* CuBiO2 (P4mm): r2SCAN electronic density of states near the Fermi level (within about 0.2 eV) 0.180 states/eV per atom, Fermi velocity averaged over the Fermi surface 5.270 10⁵ m/s
* GaTaCGe (P3m1), +1% biaxial strain in the (0001) plane: PBE electronic density of states near the Fermi level (within about 0.2 eV) 0.438 states/eV per atom, strain energy 1.970 meV/atom, half-trace of the in-plane stress tensor (compression negative) 1.913 GPa
* Ti2NbTa2C5 (#160), -1% uniaxial strain parallel to [0001]: PBEsol electronic density of states near the Fermi level (within about 0.2 eV) 0.320 states/eV per atom, strain energy 1.593 meV/atom, uniaxial stress (+ tensile, − compressive) -4.709 GPa
* La2FeAlO6 (P4/mmm): PBE electronic density of states near the Fermi level (within about 0.2 eV) 0.268 states/eV per atom, spin polarisation of the electronic states near the Fermi level -55.50 %
* KLaRu2O6 (#123): PBE electronic density of states near the Fermi level (within about 0.2 eV) 0.683 states/eV per atom, spin polarisation of the electronic states near the Fermi level 11.48 %
* NiCuAl2 (#123), -1% isotropic strain within the (100) plane: PBEsol electronic density of states near the Fermi level (within about 0.2 eV) 0.226 states/eV per atom, Fermi velocity averaged over the Fermi surface 9.280 10⁵ m/s, strain energy 0.988 meV/atom, half-trace of the in-plane stress tensor (compression negative) -1.112 GPa
* Ta3TiSe8, 2D sheet: LDA electronic density of states near the Fermi level (within about 0.2 eV) 0.432 states/eV per atom
* LaFe2P2 (#139): r2SCAN electronic density of states near the Fermi level (within about 0.2 eV) 0.680 states/eV per atom